Simulation summary

Q: What does r²SCAN+rVV10 give for the etch step (*C)3Si(OH) + HBr(g) → (*C)3SiBr + H2O(g) (HBr replacing OH) on 4H-SiC(0001) surface with each topmost Si atom capped by one OH (cell area 0.98 nm²) (remark: on the hexagonally stacked one of this polytype's two terraces)?
A: The length of the new Si-Br bond in the product is 2.27 Å.

Q: What does r²SCAN+rVV10 give for the etch step (*O)2SiF2 + HBr(g) → (*O)SiBrF2 + *OH (HBr breaking the Si-O back bond) on α-quartz SiO2(0001) with a silanol number of 9.7 OH/nm² (all geminal) (cell area 1.44 nm²)?
A: The length of the new Si-Br bond in the product is 2.19 Å and the length of the new O-H bond in the product is 0.97 Å.

Q: What does r²SCAN+rVV10 give for the etch step (*Si)2(*SiH)Si(OH) + HBr(g) → (*Si)2SiBr(OH) + *SiH2 (HBr breaking the Si-Si dimer bond) on silicon (100)-(2×1) whose dimers each hold one OH and one hydrogen, with all OH on the same side of the row (1.18 nm² supercell)?
A: The length of the new Si-Br bond in the product is 2.26 Å and the length of the new Si-H bond in the product is 1.48 Å.